[HSE06 hybrid DFT] ferroelectric orthorhombic HfO₂, F_O-Y_Hf associate, charge -1, spin 1/2, on the O site with 3 Hf at a mean 2.10 Å, about C1 symmetry, nucleus: Hf with 7 O at 2.06 to 2.25 Å, 3.15 Å from the atom with the most spin (remark: this charge is never the stable one; the electron may be partly the host's own): ∫(ρ↑ − ρ↓) dV over the atom's Voronoi cell = 0.222 electrons, site-projected net spin of s character (PAW sphere) = 0.001 electrons, local p-channel spin population (PAW-sphere projection) = 0.004 electrons, d-orbital spin population in the atom's PAW sphere = 0.174 electrons
[harmonic transition-state theory on r2SCAN+rVV10//rev-vdW-DF2] reaction Ir(MeCp)(chd)* → Ir(cyclo[CH2CHCHCHCHCH])(MeCp)* + H* on Ir(211) precovered with 7.7 CO per nm², 1.82 nm² cell, chd: 1,3-cyclohexadiene (remark: the same calculation in rev-vdW-DF2 missed its lab check on clean surfaces' barriers; an adsorbate's ring lies on the surface, and has nearly left its metal; may be too fast, as any rise to the separated fragments isn't counted): log10 k_fwd (s⁻¹) at 200 °C = 13.0, log10 k_fwd (s⁻¹) at 300 °C = 13.1, log10 k_fwd (s⁻¹) at 400 °C = 13.1
[r2SCAN meta-GGA] N diffusion along the (21-31) twin boundary in hcp Ru (remark: this method missed its lab check): solute segregation energy from the preferred site in bulk ruthenium (negative for binding) = -1.70 eV
[rev-vdW-DF2] TiCpCl adsorbed on Si/Ti-terminated C54-TiSi2(131) (axes a < b < c): shortest Ti-Si distance (adsorbate Ti, surface Si) = 2.57 Å, shortest adsorbate-surface Ti-Ti bond length = 3.00 Å, shortest C-Ti distance (adsorbate C, surface Ti) = 2.44 Å, shortest H-Ti distance (adsorbate H, surface Ti) = 2.09 Å, shortest Cl-Ti distance (adsorbate Cl, surface Ti) = 2.37 Å, longest titanium-carbon bond length in the adsorbate = 2.39 Å
[r2SCAN molecular dynamics] hydrogen-terminated silicon (110) surface (one H per topmost atom) after replacing 4.8 hydrogen atoms per square nanometer with fluorine, recoil ejection of SiF from the surface, kick along the outward normal to the group SiF as a whole, which has 3 Si-Si bonds to the surface and whose Si lies 1.29 Å below the highest atom, 1.25 nm² cell at 0 K, one trajectory after a recoil of 9.502 eV: surface-normal KE of SiF at 8.55 fs = 8.55 eV, surface-normal KE of SiF at 17.49 fs = 6.71 eV, surface-normal KE of SiF at 27.99 fs = 4.65 eV, surface-normal KE of SiF at 41.49 fs = 2.88 eV, surface-normal KE of SiF at 56.49 fs = 1.91 eV, surface-normal KE of SiF at 75.99 fs = 1.24 eV
[RPBE//r2SCAN+rVV10] diamond(100)-(2×1), with one H on each dimer atom, after adsorbing 15.8 O per nm², reaction 1/2 O2(g) → O(surface), 1.01 nm² cell (remark: r2SCAN+rVV10 missed its lab check on metals): mean energy change of the reaction on going from zero to this coverage = -1.19 eV, average ΔE of reaction over the coverage range from 7.9 per nm² to the present coverage = -0.97 eV
[ωB97M-V/SMD//B3LYP-D4] fifth intermediate in the aqueous cleavage of the Ge-N bond of GeF3-NHGe(OH)3 (a cluster model of the oxidised surface of a nitride of Ge) by HF2⁻, 3 further explicit waters, etchant at 1 mol/L, associative path; at this point: adduct: WBI(Ge–N_leaving) = 0.45, IAO-derived charge of the germanium center = 1.83 e, IAO charge on the leaving N = -0.89 e, Ge-O Wiberg bond order (new bond) = 0.52
[transition-state theory on HSE06-D3(BJ)//r2SCAN+rVV10 with a CCSD(T) cluster correction] hydroxylated α-cristobalite SiO₂(101) (4.9 OH/nm², single silanols), etch step (*O)2(*S)SiF + H(g) → (*O)2SiHF + *S• (H• breaking the Si-S back bond, from the Si side; S in place of one of the site's O neighbours), 1.63 nm² cell (remark: this method missed its lab check on barriers; a lower path may exist; semilocal DFT tends to lower or remove radicals' barriers): log₁₀ of the barrier-crossing rate (s⁻¹ per free site) from the gas phase at 25 °C and 1 Torr = -6.5, log₁₀ of the barrier-crossing rate (s⁻¹ per free site) from the gas phase at 250 °C and 1 Torr = -1.7, log₁₀ of the barrier-crossing rate (s⁻¹ per free site) from the gas phase at 600 °C and 1 Torr = 0.8
[r2SCAN meta-GGA] monoclinic ZrO2 in P21/c, interstitial Zr, net spin 1 μB at charge +3 and 0 μB at charge +2 (remark: such barriers missed their lab check, and real ones can be far lower): classical electron-capture energy barrier from the crossing of the configuration-coordinate curves, initial charge +3 = 0.23 eV, activation barrier for capture of an electron at charge +3, Marcus model = 0.13 eV
[harmonic transition-state theory on rev-vdW-DF2] reaction Rh(EtCp)(cod)* → Rh(cyclo[C(CHCH3)CHCHCHCH])(cod)* + H* on Rh(111) precovered with 10.2 H per nm², 1.57 nm² cell, cod: 1,5-cyclooctadiene (remark: this method missed its lab check on clean surfaces' barriers; may be too fast, as any rise to the separated fragments isn't counted): log10 k_fwd (s⁻¹) at 200 °C = 9.9, log10 k_fwd (s⁻¹) at 300 °C = 10.4, log10 k_fwd (s⁻¹) at 400 °C = 10.7
[r2SCAN meta-GGA] amorphous phase of In-Ga-Zn-O with 1:4:1 cation stoichiometry, Ga atom (bonded to 5 O; 3.92 Å from the defect) at an O vacancy holding one H (charge +1; as H on metal; the missing O was bonded to 2 Ga; nearest metals Ga at 1.8 Å, Ga at 2.4 Å, Zn at 2.7 Å, Ga at 2.9 Å and Zn at 3.0 Å) (remark: such values missed their lab check; a learned potential made the glass; the sign means little, as η is near 1): nuclear quadrupole coupling constant C_Q of ⁷¹Ga = 20.2 MHz, electric field gradient asymmetry parameter = 0.93
[TASK] an O vacancy with added Cl near the interface of amorphous SiO2 on β-Ga2O3(-201), 1.0 Å into the β-Ga2O3 from interface 1 (remark: one site in one model; the same calculation in HSE06 missed its lab check): ε(+1/0) above the β-Ga₂O₃ valence band maximum = 3.52 eV
[HISS] h-BN in No. 194, B_N, net spin 1 μB at charge -1 and 0 μB at charge -2 (remark: such values missed their lab check): E_opt (vertical), electron photoionization to the conduction band from charge -2 = 2.27 eV, photon energy of vertical emission on hole capture at charge -2, if radiative = 3.99 eV
[r2SCAN+rVV10] uncovered GaN(101̄0), band of the rock of CH3 bonded to Si (the 3rd highest in wavenumber of 3 such; one mode per cell) at the reacting site after the step SiMe3(NMe2) → SiMe3* + NMe2*, 1.0 nm² cell (remark: the product may have lower forms): harmonic normal-mode frequency = 649 cm-1, harmonic band position after H → D exchange = 489 cm-1
[RPBE//rev-vdW-DF2] reaction Zr(CH3O)(MeCp)2(CH3)* → Zr(CH3O)(MeCp)2(CH2)* + H* on Si-terminated ZrSi2(021) (axes c < a < b): activation energy from the adsorbed reactant = 1.01 eV, saddle-point energy with respect to the gaseous reactant = 1.07 eV
[r2SCAN meta-GGA] AlN, C_Al, net spin 1 μB at charge 0 and 0 μB at charge -1: offset ΔQ of the potential energy curve minima for charge states 0 and -1 = 1.92 amu^½ Å, maximum atomic displacement between charge states 0 and -1 = 0.37 Å